Calculated properties

| crystal | symmetry | system | functional | remark | result |
|---|---|---|---|---|---|
| wurtzite ZnO | - | (Na_Zn–Na_Zn) defect complex, charge -1, spin 1/2, about Cs symmetry, nucleus: Zn with 4 O at 1.93 to 2.00 Å, 4.59 Å from the atom with the most spin, mean of 2 alike | r2SCAN on HSE06 geometries | - | ⁶⁷Zn electric quadrupole coupling e²qQ/h -8.04 MHz; spin density integrated over the atom's Voronoi cell 0.004 electrons |
| 4H-SiC | P63mc | Si on C's site next to Ti on Si's site, 4H polytype, charge +3, spin 1/2, on the quasi-cubic site of C and the quasi-cubic site of Si, about Cs symmetry, nucleus: Ti with 2 Si at 2.25 to 2.29 Å and 4 C at 2.33 to 2.63 Å, part of the defect and with the most spin | HSE06 hybrid DFT | transition-metal guests' couplings missed their lab check; the ground state is unsure; much of the isotropic part may be the PAW potential's error; the orbital term is left out, and may be large | principal titanium-47 hyperfine parameter closest to zero 1.56 MHz; ⁴⁷Ti hyperfine matrix eigenvalue with the second-largest absolute value 13.2 MHz; ⁴⁷Ti principal hyperfine coupling constant (largest in magnitude) 32.7 MHz; core-polarization (CP) term of the ⁴⁷Ti contact hyperfine interaction 29.9 MHz |
| bare (010) face of beta-Ga₂O₃ | - | surface O atom (bonded to 2 Ga, and to Ga of the adsorbate; 0.3 Å above the adsorbate-free surface's top heavy atom) beside reacted GaMe3 (split into C2H6Ga (on O) and CH3 (on Ga)), 0.73 nm⁻² coverage | r2SCAN+rVV10 | the surface is metastable, as it has a lower form; other products may be lower | min. O-Ga bond distance 1.84 angstrom; distance from O to its farthest bonded Ga neighbor 1.88 angstrom; r(O_surf–Ga_ads) 2.00 angstrom |
| p(2×2) asymmetric-dimer phase of clean Si₀.₅Ge₀.₅(100) | - | surface Si atom (bonded to H, 2 Si and Ge; 0.7 Å below the adsorbate-free surface's top heavy atom) beside intact adsorbed SiHMe3, 0.82 nm⁻² coverage | r2SCAN ΔSCF on r2SCAN+rVV10 geometries | its lab check passed, but had no case like this; one random arrangement of the alloy | Si 2p3/2 binding energy (referenced to the vacuum level of the adsorbate-free surface, calibrated to one measured line) 104.71 eV; Si 2p3/2 binding energy shift relative to the substrate peak 0.50 eV; Si 2p3/2 XPS shift due to initial-state effects, measured from the substrate's own peak 0.45 eV; final-state contribution to the Si 2p3/2 core-level shift relative to the substrate peak 0.05 eV |
| the aqueous oxidation of the Si-Si bond of SiH(OSiH3)(SiH3)-SiH3 (a cluster model of silicon's native oxide) by H2O2 with F⁻ | - | 3 further explicit waters, etchant at 1 mol/L, its parts already together, multistep oxidation | PBE0-D3(BJ)/SMD//B3LYP-D4 | this method missed its lab check; the change with temperature is unreliable | log10 of the pseudo-first-order Eyring rate constant per bond in s⁻¹ at 80 °C and 1 mol/L preassociated etchant 1.0 |
| amorphous InGaZnO4 with 6.9 OH per nm² | - | band of the rock of CH2 bonded to C and N (mixed with the rock of CH3 bonded to C; the higher in wavenumber of 2 such; one mode per cell) at the reacting site before the step O-H* + O-SiH2(NEt2)* → (O)2SiH2* + HNEt2 (earlier: SiH2(NEt2)2 binds at O-H and loses NEt2 as HNEt2), 1.2 nm² cell | r2SCAN+rVV10 | such values missed their lab check in r2SCAN+rVV10; one small patch, and a learned potential made the glass | wave number (harmonic) 1223 cm^-1 |
| Si(100)(2×1) with two Cl atoms per dimer (one on each Si) | - | etch step (*Si)2(*SiCl)SiCl + HCl(g) → (*Si)(*SiCl)SiCl2 + *SiH (HCl breaking the Si-Si back bond; doped with As; As in place of a subsurface Si, two bonds from the site), supercell cross-section 1.18 nm² | RPBE//r2SCAN+rVV10 | not checked against measurements; a state is metallic, and so sensitive to the k-mesh; for very heavy doping, and the dopant's effect is uncertain by about 0.1 eV; other bonds change too; the product probably lies well above its usual form | relative energy of the product (separated reactants = 0) 1.57 eV |
| amorphous In-Ga-Zn oxide (In:Ga:Zn = 1:3:2) | - | O atom (bonded to 2 In and 1 Ga; 3.05 Å from the defect) at an O vacancy (charge 0; the missing O was bonded to 2 In, 1 Ga and 1 Zn; nearest metals In at 1.8 Å, Zn at 1.9 Å, In at 2.3 Å, Zn at 3.2 Å and Ga at 3.2 Å) | LAK on r2SCAN geometries | such values missed their lab check; a learned potential made the glass; includes a lasting rearrangement of the glass | ¹⁷O quadrupolar coupling constant C_Q 5.16 MHz |
| SiO₂ on a 4H-SiC(11̄00) substrate | - | C atom (bonded to 1 O at 1.44 Å and 3 Si at 1.90 to 1.93 Å; 2.5 Å from the defect's centre; 0.1 Å into the 4H-SiC from the interface) at interstitial H (charge +1; 2.1 Å into the 4H-SiC from the interface) in a stack | PBEsol ΔSCF on HSE06 geometries | atoms' shifts narrowly missed their lab check; one small model of the interface | C 1s core-level shift relative to the same atom in the defect-free structure 0.99 eV; C 1s binding-energy shift excluding final-state screening, vs. the same atom with no defect 1.07 eV; final-state relaxation contribution to the C 1s BE shift vs. the same atom with no defect -0.08 eV |
| Ti substituting for Al at the Σ11 (113)[1-10] symmetric tilt grain boundary in L12 Al3Sc | - | 1.81 solute atoms per nm² | r2SCAN meta-GGA | - | smallest distance between an titanium atom and any scandium atom 2.89 angstrom; smallest distance between an titanium atom and any aluminum atom 2.91 angstrom; net Bader charge of the Ti solute atom 0.58 e; GB expansion along the plane normal, referenced to the clean GB 0.06 angstrom |
| gaseous CF3CH=CHCF3 | - | name: (E)-1,1,1,4,4,4-hexafluoro-2-butene | binary-encounter-Bethe (BEB) theory on G0W0 levels//ωB97X-D3(BJ) | not checked against measurements | Maxwellian electron-impact ionization rate coefficient at T_e = 2 eV 4.8e-17 m³/s; Maxwellian electron-impact ionization rate coefficient at T_e = 3 eV 6.7e-16 m³/s; Maxwellian electron-impact ionization rate coefficient at T_e = 5 eV 7.2e-15 m³/s; Maxwellian electron-impact ionization rate coefficient at T_e = 10 eV 5.6e-14 m³/s |
| aqueous [TeO(H3SiO4)2(OH)3]⁻ | - | octahedral, singlet, ligand bound by 2 O, protonated at O ×6; ligand, in any protonation state: silicate | ωB97M-V/SMD//B3LYP-D4 with no outer waters | - | intrinsic atomic orbital partial charge on tellurium 2.82 e; mean intrinsic atomic orbital (IAO) charge per H₃SiO₄ ligand -0.65 e; mean IAO charge of the hydroxo ligands -0.49 e; net charge on the oxo O atom from IAO population analysis -1.05 e; partial charge on the most positive H atom from intrinsic atomic orbital analysis 0.430 e |